formula & case & theory & remark & result \\
\hline
amorphous In-Ga oxide (In:Ga = 1:1) & In atom (bonded to 6 O; 2.49 Å from the defect) at interstitial H (charge -1; as a hydroxyl; nearest metals In at 2.5 Å, In at 2.5 Å, In at 2.6 Å, In at 2.8 Å and Ga at 3.0 Å) & r²SCAN & not checked against measurements; a learned potential made the glass; metals trap two of the electrons, and in HSE06 such forms are almost never as stable as charge +1; includes a lasting rearrangement of the glass; without the cell's charged background, about 0.2 eV higher per unit of positive charge; with the core hole its sign may differ & initial-state In 1s binding energy relative to the average for indium in the defect-free film 0.05 eV; In 1s binding energy shift in the initial-state approximation, relative to the same atom without the defect 0.44 eV \\
baddeleyite-type HfO$_2$ & Hg-for-Hf substitution, charge -1, spin 1/2, about C1 symmetry, nucleus: Hg with 6 O at 2.12 to 2.40 Å, part of the defect, 2.21 Å from the atom with the most spin & HSE & - & atomic spin population (Voronoi partitioning) 0.194 electrons; site-projected net spin of s character (PAW sphere) -0.026 electrons; integrated p spin density inside the atomic PAW sphere -0.013 electrons; d-orbital spin population in the atom's PAW sphere 0.216 electrons \\